Simulation summary

compound	symmetry	functional	bulk modulus B0 [GPa]	observed
Co₄Be₃Si	No. 229	r2SCAN	233	-
MoRe₂B₆	No. 194	r2SCAN	338	-
FeNiGe₂P₆	No. 5	r2SCAN	118	-
TaSbN2	R-3m	r2SCAN+rVV10	161	-
ordered Ga₀.₅Al₀.₅F₃	No. 148	r2SCAN	44	-
InTe	Fm-3m	r2SCAN	46	bulk modulus 69.7 GPa (6-coordinate)
SnO₂	No. 87	r2SCAN+rVV10	111	SnO2 (rutile, P42/mnm): bulk modulus 203 GPa
BeGeN₂	No. 115	r2SCAN+rVV10	218	-
NdScTe₆	No. 6	r2SCAN+rVV10	26	-
KW₂SbO₈	No. 2	r2SCAN	25	-
Ba₃Al₇Si₁₆	No. 218	r2SCAN	71	-
Cu₃ScGa₂O₆	No. 164	r2SCAN+U	160	-
Li₃ScTi₄Co₂Ni₃Ge₅	No. 1	r2SCAN+rVV10	146	-
NbW₃	No. 166	r2SCAN	281	-
TlAgS	No. 61	r2SCAN	35	-
FrH	No. 225	r2SCAN	9	-